ion-pair production in the gas phase (e + HCO → CO⁺ + H⁻ + e); ωB97M-V//ωB97X-D3(BJ) (remark: not checked against measurements); thermochemical threshold energy at 0 K 14.07 eV
gas-phase DEA reaction SiOBr + e⁻ → SiBr + O⁻; PBE0-D3(BJ)//ωB97X-D3(BJ) (remark: not checked against measurements); thermochemical threshold energy at 0 K 4.12 eV
the gas-phase dissociative electron attachment e⁻ + IrS2 → IrS + S⁻; ωB97M-V//ωB97X-D3(BJ) (remark: not checked against measurements; unsure, as CCSD(T) disagrees; spin-contaminated); thermochemical threshold energy at 0 K 1.71 eV
the gas-phase dissociative ionization e⁻ + Ni(EtCp)F → NiF⁺ + EtCp + 2 e⁻; r²SCAN-D4//ωB97X-D3(BJ) (remark: not checked against measurements); thermochemical threshold energy at 0 K 13.01 eV
gas-phase dissociative ionization e⁻ + SiHEt → SiEt + H⁺ + 2 e⁻; CCSD(T)//ωB97X-D3(BJ) (remark: not checked against measurements); thermochemical threshold energy at 0 K 16.79 eV
the gas-phase dissociative electron attachment e⁻ + CF3CH2I → CF3CH2⁻ + I, parent molecule: 1,1,1-trifluoro-2-iodoethane; ωB97M-V//ωB97X-D3(BJ) (remark: not checked against measurements); thermochemical threshold energy at 0 K 0.78 eV
gas-phase dissociative ionization e⁻ + Ga(allyl)3 → Ga(allyl)2 + allyl⁺ + 2 e⁻; ωB97M-V//ωB97X-D3(BJ) (remark: not checked against measurements); thermochemical threshold energy at 0 K 10.46 eV
gas-phase electron-impact dissociative ionization e + IrFCl3 → IrFCl2⁺ + Cl + 2e; B2GP-PLYP-D3(BJ)//ωB97X-D3(BJ) (remark: not checked against measurements; a ground state's spin is unsure); thermochemical threshold energy at 0 K 12.09 eV
gas-phase dissociative ionization e⁻ + Hf(MeCp)2Me(OMe) → Hf(MeCp)2(OMe)⁺ + CH3 + 2 e⁻; r²SCAN-D4//ωB97X-D3(BJ) (remark: not checked against measurements); thermochemical threshold energy at 0 K 7.93 eV
gas-phase dissociative electron attachment e⁻ + ZnEt(NEt2) → ZnEt⁻ + NEt2; ωB97M-V//ωB97X-D3(BJ) (remark: not checked against measurements); thermochemical threshold energy at 0 K 2.23 eV
the gas-phase dissociative electron attachment e⁻ + AsH2Me → AsH2⁻ + CH3; B2GP-PLYP-D3(BJ)//ωB97X-D3(BJ) (remark: not checked against measurements); thermochemical threshold energy at 0 K 1.45 eV
gas-phase dissociative ionization e⁻ + Rh(MeCp) → Rh⁺ + MeCp + 2 e⁻; PBE0-D3(BJ)//ωB97X-D3(BJ) (remark: not checked against measurements; an atom's spin-orbit lowering may be too small); thermochemical threshold energy at 0 K 10.50 eV